DFT results

Within DFT (r2SCAN), the manganese iron gallium sulfide Mn3FeGaS6 (space group C2) is found to have a magnetic moment of 0.00 μB per atom.